Computed values

| Formula | Symmetry | Case | Theory | Remark | Result |
|---|---|---|---|---|---|
| tetragonal Ca5SbP2 | I4/mcm, #140 | - | r²SCAN+rVV10 | - | closest Ca–P contact distance 2.80 angstrom; closest Ca–Sb contact distance 3.40 angstrom |
| CoPtGe4 | R-3m | - | r2SCAN meta-GGA | - | electric field gradient (EFG) Vzz at platinum nuclei 5.94 ×10²¹ V/m²; platinum electric field gradient (EFG) asymmetry parameter 0.00 |
| PbSe(110) (Fm-3m) on a MoO3(100) (Pnma) substrate | - | - | r²SCAN+rVV10 with HSE06 band edges | this method missed its lab check | electron barrier from MoO3 into PbSe 0.05 eV |
| hexagonal FeGe | P6/mmm, #191 | - | r²SCAN+SOC | - | MAE per unit volume -0.72 MJ/m³; E_MCA -0.13 meV per magnetic atom |
| tetragonal Ga3PtCa | I4mm, #107 | - | r2SCAN meta-GGA | - | electric field gradient (EFG) Vzz at platinum nuclei -6.86 ×10²¹ V/m²; platinum electric field gradient (EFG) asymmetry parameter 0.00 |
| tetragonal RuFeCaAs2 | I-4m2, #119 | - | r²SCAN+SOC | - | Fe orbital moment for magnetization along [1 −1 0] 0.070 μ_B; Ru orbital moment for magnetization along [1 −1 0] 0.015 μ_B; Fe orbital moment for magnetization along [110] 0.073 μ_B; Ru orbital moment for magnetization along [110] 0.000 μ_B |
| NiPd2Au | R-3m | 197Au Mössbauer spectrum | r2SCAN meta-GGA | - | ΔEQ(Au) 0.74 mm/s; electric field gradient (EFG) Vzz at gold nuclei 6.94 ×10²¹ V/m²; gold electric field gradient (EFG) asymmetry parameter 0.00 |
| cubic RhMoTa2 | Fm-3m, #225 | - | r2SCAN meta-GGA | - | lowest plasmon energy 11.31 eV |
| hexagonal AuF3 | P6122, #178 | - | r²SCAN+rVV10 | - | electric field gradient (EFG) Vzz at gold nuclei -34.3 ×10²¹ V/m²; gold electric field gradient (EFG) asymmetry parameter 0.02; magnitude of the Au quadrupole coupling constant 453 MHz; highest NQR transition frequency for Au 227 MHz |
| Rb3CePu2S6 | C2/m | - | HSE06 hybrid DFT | - | calculated energy band gap 2.45 eV |
| HfGe2(001) (Cmcm)/GeO2(10-10) (P3121) interface | - | - | r²SCAN+rVV10 | this method failed a lab check: work of separation | work of separation 1.07 J/m^2 |
| monoclinic IrSc3C4 | C2/m, #12 | Mössbauer hyperfine parameters of 193Ir | r2SCAN meta-GGA | - | ΔEQ(Ir) 2.70 mm/s; electric field gradient (EFG) Vzz at iridium nuclei 17.2 ×10²¹ V/m²; iridium electric field gradient (EFG) asymmetry parameter 0.31 |
| Cr2VTe4 | C2/m | - | r²SCAN+SOC | - | MAE per unit volume 0.73 MJ/m³; E_MCA 0.27 meV per magnetic atom; μ₀H_a 3.1 T; magnetic hardness parameter √(K/(μ₀M_s²)) 1.60; theoretical limit of the magnetic energy product (BH)_max 71 kJ/m³ |
| Ag2AlBSe4 | I-4 | - | r2SCAN meta-GGA | - | single-axis rms displacement u_rms (Ag, 298 K) 0.168 angstrom; single-axis rms displacement u_rms (Al, 298 K) 0.103 angstrom; single-axis rms displacement u_rms (B, 298 K) 0.101 angstrom; single-axis rms displacement u_rms (Se, 298 K) 0.111 angstrom |
| rhombohedral InScSe2 | R-3m, #166 | electron transport | HSE06+SOC | - | thermopower S with 1e+18 carriers/cm³ at 900 K 118 uV/K; thermopower S with 1e+19 carriers/cm³ at 900 K -186 uV/K |
| triclinic RbZn2HP2O8 | P-1, #2 | V_H defect | r²SCAN with HSE06 band edges | - | ZPL of the conduction-band-to-defect transition (initial charge state 0) 4.25 eV |
| orthorhombic BiGaAu2 | Pmmn, #59 | - | r2SCAN meta-GGA | - | 44 component of the elastic stiffness tensor in Voigt notation 16.0 GPa |
| rhombohedral Co8ZrY3 | R3m, #160 | - | r²SCAN+SOC | - | MAE per unit volume 0.043 MJ/m³; E_MCA 0.0061 meV per magnetic atom; μ₀H_a 0.23 T; magnetic hardness parameter √(K/(μ₀M_s²)) 0.49; theoretical limit of the magnetic energy product (BH)_max 45 kJ/m³ |
| hexagonal Al3AuLa3Ge2 | P-62m, #189 | Mössbauer hyperfine parameters of 197Au | r2SCAN meta-GGA | - | ΔEQ(Au) -0.53 mm/s; electric field gradient (EFG) Vzz at gold nuclei -4.99 ×10²¹ V/m²; gold electric field gradient (EFG) asymmetry parameter 0.00 |
| Y4Rh | I41/amd | - | r2SCAN meta-GGA | - | number of interstitial electrons per formula unit 0.14 |
| trigonal Bi2Ca4O9 | P-3c1, #165 | hole carriers | r²SCAN+SOC | - | peak thermoelectric power factor per relaxation time at room temperature 12 ×10¹⁰ W/(m K² s); peak thermoelectric power factor per relaxation time at 600 K 14 ×10¹⁰ W/(m K² s); peak thermoelectric power factor per relaxation time at 900 K 13 ×10¹⁰ W/(m K² s) |
| InSn2Se4 | I-42d | - | r²SCAN+rVV10 | - | single-axis rms displacement u_rms (In, 0 K) 0.047 angstrom; single-axis rms displacement u_rms (Sn, 0 K) 0.045 angstrom; single-axis rms displacement u_rms (Se, 0 K) 0.049 angstrom |
| tetragonal Pd3TiCa2As4 | P-4m2, #115 | - | r²SCAN+SOC | - | MAE per unit volume -0.031 MJ/m³; E_MCA -0.037 meV per magnetic atom |
| Nb3Be deposited on a-SiO2 | - | - | r2SCAN meta-GGA | a learned potential made the glass | work per unit area to separate the interface without relaxation 2.112 J/m^2 |
| trigonal LaCa | P-3m1, #164 | - | r2SCAN meta-GGA | - | magnitude of the La quadrupole coupling constant 2.35 MHz; highest NQR transition frequency for La 0.505 MHz |
| hexagonal Au3Mg2Ca3 | P63/mcm, #193 | Mössbauer hyperfine parameters of 197Au | r2SCAN meta-GGA | - | ΔEQ(Au) 2.27 mm/s; electric field gradient (EFG) Vzz at gold nuclei 21.2 ×10²¹ V/m²; gold electric field gradient (EFG) asymmetry parameter 0.22 |
| rhombohedral Pd3Ca2O8 | R-3m, #166 | hole carriers | HSE06+SOC | The holes are so heavy that they may hop rather than move in bands, which the calculation assumes | thermopower S with 1e+18 carriers/cm³ at 600 K 854 uV/K; thermopower S with 1e+19 carriers/cm³ at 600 K 656 uV/K; thermopower S with 1e+20 carriers/cm³ at 600 K 458 uV/K; thermopower S with 1e+21 carriers/cm³ at 600 K 259 uV/K |
| monoclinic La2SiO5 | C2/c, #15 | hole carriers | r²SCAN+SOC | The holes are so heavy that they may hop rather than move in bands, which the calculation assumes | peak thermoelectric power factor per relaxation time at room temperature 6.5 ×10¹⁰ W/(m K² s); peak thermoelectric power factor per relaxation time at 600 K 8.0 ×10¹⁰ W/(m K² s); peak thermoelectric power factor per relaxation time at 900 K 8.5 ×10¹⁰ W/(m K² s) |
| orthorhombic Zr6BCl14 | Cmce, #64 | - | HSE06 hybrid DFT | - | calculated lowest direct bandgap 0.60 eV |
| monoclinic HgKBC3N3Cl | P21/c, #14 | - | r2SCAN meta-GGA | - | electric field gradient (EFG) Vzz at mercury nuclei -69.4 ×10²¹ V/m²; mercury electric field gradient (EFG) asymmetry parameter 0.04 |
| tetragonal Nb2La2Ge2N | I4/mmm, #139 | - | r2SCAN meta-GGA | - | resistivity × MFP, worst axis 41.1 ×10⁻¹⁶ Ω m² |
| tetragonal Pt2RhV | P4/mmm, #123 | - | r²SCAN+SOC | - | MAE per unit volume -2.75 MJ/m³; E_MCA -0.98 meV per magnetic atom |